{"formula": "crystalline Hf3WC4 on amorphous HfSiO4 with 7 O/nm² between them", "xc": "r²SCAN with HSE06 band edges", "remark": "a learned potential made the glass; doubtful", "p-type barrier height [eV]": 4.352}